DFT results

Li₄CoN₂ in Immm, no. 71 was studied in PBEsol, where its theoretical E_gap equals 0.00 eV. Fe5Al3 in Im-3m (+1% biaxial strain in the (001) plane) was studied in PBEsol+SOC, where its theoretical E_gap equals 0.00 eV. Within HSE06, InGa₂ in I4/mmm, no. 139 (uniaxial strain ε = +2% along [100]) is found to have a theoretical E_gap of 0.00 eV. Within HSE06, TiCu₅ in F4̄3m, no. 216 (under uniaxial strain of +1.5% in the [110] direction, other dimensions fixed) is found to have a theoretical E_gap of 0.00 eV. CaCdCu₄O₆ in Pmm2, no. 25 was studied in WC, where its theoretical E_gap equals 0.00 eV. copper zinc tin sulphide in Fmm2, no. 42 was studied in PBEsol (remark: doubtful: it relaxed to a cell whose proportions differ from the given one's by over 8%), where its theoretical E_gap equals 0.00 eV. Within HSE06, GeWS₂Se₂ in P3̄m1, no. 164 is found to have a theoretical E_gap of 0.00 eV. Pt3Ir2Co5 in P3m1 was studied in r2SCAN, where its theoretical E_gap equals 0.00 eV. Within DD-RSH-CAM, Li3BiO4 in I-43m is found to have a theoretical E_gap of 4.37 eV. boron monophosphide in P4₂/mnm, no. 136 was studied in B3PW91, where its theoretical E_gap equals 1.65 eV. In the lab, BP (zinc blende, F-43m) shows a band gap of 2.0 eV. Cu2ZnGeS3Te in P1 (P1 order with 42% unlike pairs) was studied in HSE06, where its theoretical E_gap equals 0.89 eV. Within mBJ, LaTaN₂O in Fmmm, no. 69 is found to have a theoretical E_gap of 1.39 eV. Experimentally, LaTaN2O (phase not stated) has an optical gap of 2.0 eV (powder, diffuse reflectance onset).